Computed values

formula	case	theory	remark	thermochemical threshold energy at 0 K [eV]
gas-phase ion-pair formation e⁻ + SnH2(NHMe2) → SnH(NHMe2)⁺ + H⁻ + e⁻	-	PBE0-D3(BJ)//ωB97X-D3(BJ)	not checked against measurements	8.02
gas-phase dissociative ionization e⁻ + SeMe(iPr) → SeMe⁺ + iPr + 2 e⁻	-	B2GP-PLYP-D3(BJ)//ωB97X-D3(BJ)	not checked against measurements	11.28
the gas-phase dissociative ionization e⁻ + IrOBr2 → IrOBr⁺ + Br + 2 e⁻	-	r2SCAN-D4//ωB97X-D3(BJ)	not checked against measurements	12.53
gas-phase ion-pair formation e⁻ + BMe2(NHMe) → BMe(NHMe)⁺ + CH3⁻ + e⁻	-	CCSD(T)//ωB97X-D3(BJ)	not checked against measurements	10.24
the gas-phase ion-pair formation e⁻ + SbH2Ph → SbH2⁻ + Ph⁺ + e⁻	-	B2GP-PLYP-D3(BJ)//ωB97X-D3(BJ)	not checked against measurements	9.78
gas-phase dissociative ionization e⁻ + Hnacnac → CH3NC(CH3)CHCCH3⁺ (rearranged) + NHMe + 2 e⁻	parent molecule: N,N'-dimethyl-2,4-pentanediimine (enamine)	ωB97M-V//ωB97X-D3(BJ)	-	9.48
gas-phase dissociative electron attachment e⁻ + IrCp(thf) → IrCp⁻ + THF	thf: tetrahydrofuran	r2SCAN-D4//ωB97X-D3(BJ)	not checked against measurements; a ground state's spin is unsure	0.03
reaction CBr2(g) + e⁻ → CBr⁺(g) + Br(g) + 2e⁻	-	PBE0-D3(BJ)//ωB97X-D3(BJ)	-	11.67
gas-phase electron-impact dissociative ionization RhOI2 + e⁻ → RhI2⁺ (rearranged) + O + 2e⁻	-	r2SCAN-D4//ωB97X-D3(BJ)	not checked against measurements	13.24
gas-phase dissociative electron attachment e⁻ + AlCl2(OiPr) → AlCl(OiPr)⁻ + Cl	-	ωB97M-V//ωB97X-D3(BJ)	not checked against measurements	3.03
reaction OsO2Cl(g) + e⁻ → OsOCl⁺(g) + O⁻(g) + e⁻	-	PBE0-D3(BJ)//ωB97X-D3(BJ)	not checked against measurements; a ground state's spin is unsure	13.81
gas-phase reaction e + CFClI2 → CFClI + I⁺ + 2e	-	r2SCAN-D4//ωB97X-D3(BJ)	-	12.04
gas-phase ion-pair formation e⁻ + (SiMe2O)3 → C6H17O3Si3⁺ (SMILES [CH2][Si]1(C)O[Si](C)(C)O[Si](C)(C)O1) (rearranged) + H⁻ + e⁻	parent molecule: hexamethylcyclotrisiloxane	ωB97M-V//ωB97X-D3(BJ)	not checked against measurements	9.62
gas-phase reaction e + SbOBr2 → SbOBr + Br⁺ + 2e	-	r2SCAN-D4//ωB97X-D3(BJ)	not checked against measurements	13.20
dissociation of an isolated MoHF4 molecule into MoHF3 and F⁻ upon capture of a free electron	-	PBE0-D3(BJ)//ωB97X-D3(BJ)	not checked against measurements	0.52
dissociative attachment process e + RuI2(CO) → I + RuI(CO)⁻ in the gas phase	-	CCSD(T)//ωB97X-D3(BJ)	not checked against measurements	-0.28